Simulation summary

LiSc$_2$RuO$_6$ [P2$_1$/c], Zr substituting for Sc, 1 in 8 | DFT-r2SCAN (remark: not the ground state) | substitution energy -0.60 eV
WMo$_4$Ge$_{10}$ [Fmmm], Si substituting for Ge (next to 5 Ge, 2 Mo and 3 W), 1 in 30 | r2SCAN+SOC (remark: doubtful: it includes the strain energy of another functional's geometry) | substitution energy -0.48 eV
NaCl-type InAs, Sc substituting for In, 1 in 16 | PET-MAD-S 1.6 (machine-learned potential) | substitution energy -2.31 eV
MgFeBi$_2$O$_6$ [R3], Li substituting for Mg, 1 in 4 | DFT-PBEsol (remark: doubtful) | substitution energy 1.55 eV
antiperovskite Ca$_3$SnO [Pm$\bar{3}$m], Br substituting for O, 1 in 8 | DFT-PBEsol (remark: doubtful) | substitution energy 4.98 eV
M-YTaO$_4$ [C2/c], Mo substituting for Y, 1 in 8 | DFT-r2SCAN | substitution energy 7.30 eV
Sn6Ge5Si [P3m1], Ga substituting for Sn (site 4 of 6), 1 in 24 | DFT-PBEsol | substitution energy -0.24 eV
CsCl$_2$ [I4/mmm], Ba substituting for Cs, 1 in 10 | DFT (LDA) (remark: doubtful: it includes the strain energy of another functional's geometry) | substitution energy -2.40 eV